* Ag(S2O3)2³⁻ ion in water solution, linear, singlet, ligand bound by 2 S; ligand, in any protonation state: thiosulfate: B3LYP-D4/C-PCM with no outer waters bond length from Ag to the ligand's S 2.391 Å